Mo(110) with 0.9 Cl per nm² on its terrace, etch step *MoCl2 + *Cl → MoCl3(g) (the Mo is an adatom, and takes Cl from the terrace), 1.12 nm² cell by RPBE//r2SCAN+rVV10 (remark: not checked against measurements; other bonds change too; the open-shell product is less sure) -> largest cumulative energy rise from any state to a later one on the reaction and desorption pathway 3.95 eV
wurtzite AlN with 33.3% La on the cation sublattice, (0001) growth plane, +3% biaxial strain, disorder represented by a single quasi-random Al32La16N48 supercell by r2SCAN (remark: not checked against measurements) -> open-circuit longitudinal sound velocity along the c axis 6.99 km s⁻¹
wet-etch step in which HF and H3O⁺ in water jointly break the Si-O bond of the SiO2 cluster model SiF3-OSi(OH)F2, explicit solvation by 3 extra waters, 1 molar etchant in preassociated form, associative channel by ωB97M-V/SMD//B3LYP-D4 (remark: this method missed its lab check) -> reactant complex (RC) electronic energy relative to infinitely separated reactants -41.0 kJ/mol, ΔE_elec of TS1 (Si-F formation) vs. separated reactants -35.3 kJ/mol, electronic energy of intermediate 1 (adduct) referenced to the infinitely separated reactants -70.1 kJ/mol, TS2 electronic energy referenced to the free reactants (Si-O bond-forming step) -50.6 kJ/mol, electronic energy change on forming the second intermediate (an adduct) from the isolated reactants -66.3 kJ/mol, electronic energy of TS3 (H transfer) relative to the separated reactants -55.4 kJ/mol
Mg substituting for one Al atom at a depth of 2.1 Å in Al/Ni-terminated NiAl(110) by BEEF-vdW on rescaled rev-vdW-DF2 geometries (remark: the same calculation in rev-vdW-DF2 missed its lab check on pure metals) -> substitutional formation energy E_form (Mg supplied by solid magnesium, Al removed to solid aluminum) 0.97 eV, energy of segregation from the corresponding site 4.2 Å deep to this site (negative if favorable) 0.10 eV